Simulation summary

formula & symmetry & case & method & adsorption energy of whole H2 in r2SCAN [eV] \\
\hline
Sr₅Ge₃ & I4/mcm, tetragonal & (112) surface plane & r2SCAN meta-GGA & -0.13 \\
DyCr(BO₃)₂ & R3̄, rhombohedral & (101̄4) surface plane & r2SCAN meta-GGA & -0.24 \\
M-type HoTaO₄ & - & (010) surface plane & r2SCAN meta-GGA & -0.12 \\
V₂SiC & P6₃/mmc, hexagonal & (101̄0) surface plane & r2SCAN meta-GGA & -0.36 \\
Ti₂NbC₃ & Pnma, orthorhombic & (010) surface plane & r2SCAN meta-GGA & -0.14 \\
La₆Ir₃Zn & P2₁/m, monoclinic & (201̄) surface plane & r2SCAN meta-GGA & -0.09 \\
CsCl-type LaIn & Pm3̄m, cubic & (110) surface plane & r2SCAN meta-GGA & -0.12 \\
BaAuTl₃ & I4mm, tetragonal & (110) surface plane & r2SCAN meta-GGA & -0.08 \\
Y₂GeO₅ & C2/c, monoclinic & (101̄) surface plane & r2SCAN meta-GGA & -0.15 \\
Ag2CdGeS4 & Pna21 & (100) surface & r2SCAN meta-GGA & -0.06 \\
Ba2SrWO6 & C2/m & (110) surface & r2SCAN meta-GGA & -0.19 \\
NaMg3Ga8 & P3m1 & (0001) surface & r2SCAN meta-GGA & -0.05 \\
MgAl₂SiN₄ & Pmn2₁, orthorhombic & (110) surface plane & r2SCAN meta-GGA & -0.17 \\
Zr₃O & P6₃22, hexagonal & (112̄1) surface plane & r2SCAN meta-GGA & -0.53 \\
Ba2SiTe4 & P21/m & (011) surface & r2SCAN meta-GGA & -0.08 \\
half-Heusler LiMgBi & - & (110) surface plane & r2SCAN meta-GGA & -0.09 \\
Fe₃Co₇ & C2/m, monoclinic & (010) surface plane & r2SCAN meta-GGA & -0.16 \\
Bi₂SbSe & R3̄m, rhombohedral & (101̄4) surface plane & r2SCAN meta-GGA & -0.09 \\
NdAuGa₃ & I4mm, tetragonal & (112) surface plane & r2SCAN meta-GGA & -0.20 \\
Ca₂Ga₃ & Immm, orthorhombic & (112) surface plane & r2SCAN meta-GGA & -0.13 \\
Zr5CuSb3 & P63/mcm & (10-10) surface & r2SCAN meta-GGA & -0.32 \\
Y₃BBr₃ & I4₁32, cubic & (100) surface plane & r2SCAN meta-GGA & -0.23 \\
HgCd2S3 & Cc & (010) surface & r2SCAN meta-GGA & -0.07 \\
BaBi₂Nb₂O₉ & Cmc2₁, orthorhombic & (100) surface plane & r2SCAN meta-GGA & -0.13 \\